DFT results

optB88-vdW run on wolframite indium tantalate (space group P2/c), (001) biaxial strain, ε = -0.5% finished: calculated E_g (direct) = 3.923 eV
rev-vdW-DF2 run on monoclinic Au₂CaP (space group Cm) finished: density of electronic states g(E) within roughly 0.2 eV on either side of the Fermi level = 0.428 states/eV per atom, mean Fermi velocity ⟨v_F⟩ = 4.357 10⁵ m/s
r2SCAN meta-GGA run on LaCuZn2Al (space group Imm2) finished: cell volume per atom = 19.1 A^3/atom
PET-OMat-S (machine-learned potential) run on orthorhombic Cu₂HgTe₂ (space group Pmmn) finished: lowest Γ-point phonon frequency excluding acoustic modes (imaginary reported as negative) = 23.59 1/cm